Calculated properties

| Crystal | Symmetry | Functional | Result |
|---|---|---|---|
| (C$_2$H$_8$N)$_2$(Br$_2$)Br$_2$ | C2/m, monoclinic | r2SCAN | ε$_∞$ 3.35 |
| FePO$_4$ | C222, orthorhombic | PBEsol+U | ε$_∞$ 2.34; frequency of the lowest-lying optic mode at the zone centre -7 cm^-1; highest Γ-point phonon frequency including LO–TO splitting 1162 cm^-1 |